Computed values

r²SCAN shifted to the HSE06 gap predicts that CaMgGe in Pnma has a theoretical energy difference ΔE (absorption onset minus band gap) of 0.80 eV, a direct absorption onset at α = 10 μm⁻¹ of 1.60 eV, a direct absorption coefficient at 589 nm of 59 per μm and an ideal PCE at 0.5 μm absorber thickness (direct transitions only) of 3.1 %.